DFT results

Pd₂Te₃(10-10) (#164) (14.2 Å thin film) was studied in HSE06, where its density of states within about 0.2 eV of the Fermi level equals 0.228 states/eV per atom.
Within LDA, the (110) surface of CaYAuSn (F-43m) (7.8 Å film) (remark: doubtful) is found to have a density of states within about 0.2 eV of the Fermi level of 0.405 states/eV per atom.
Ag₃ScZn₂(10-10) (#194) (3.9 Å thin film) was studied in r²SCAN+D3(BJ)-ATM (remark: doubtful), where its density of states within about 0.2 eV of the Fermi level equals 0.534 states/eV per atom.
A (0001)-oriented slab of Co₅Ru₂ (~14 Å thick ({111} of the parent cubic lattice)) was studied in HSE06, where its density of states within about 0.2 eV of the Fermi level equals 0.469 states/eV per atom, its spin polarisation near the Fermi level equals -32.97 % and its largest spin moment on one atom equals 2.133 μB.
Within optPBE-vdW, Pt₈W (#139) is found to have a density of states within about 0.2 eV of the Fermi level of 0.915 states/eV per atom.
AgCa₅Pd₄(101) (#123) (13.7 Å thin film) was studied in optB88-vdW (remark: doubtful), where its density of states within about 0.2 eV of the Fermi level equals 0.493 states/eV per atom.
TiZn (#123) was studied in LDA (VWN), where its density of states within about 0.2 eV of the Fermi level equals 1.068 states/eV per atom and its mean Fermi velocity equals 3.060 10⁵ m/s.
Within r²SCAN, Co₃Ni₂Ru₂(11-20) (#160) (5.1 Å thin film) is found to have a density of states within about 0.2 eV of the Fermi level of 1.073 states/eV per atom, a spin polarisation near the Fermi level of -21.00 % and a largest spin moment on one atom of 2.124 μB.
Ge₂Pt₂Zn (#164) was studied in r²SCAN, where its density of states within about 0.2 eV of the Fermi level equals 0.380 states/eV per atom.
Hf₃N₇Ti₂Zr₂(001) (#12) (13.9 Å thin film) was studied in PBEsol, where its density of states within about 0.2 eV of the Fermi level equals 0.414 states/eV per atom.
Within PBEsol, Au₄Ni (#87) is found to have a density of states within about 0.2 eV of the Fermi level of 0.469 states/eV per atom.
AuCuMgY(110) (#216) (7.1 Å thin film) was studied in HSE06 (remark: doubtful), where its density of states within about 0.2 eV of the Fermi level equals 0.433 states/eV per atom.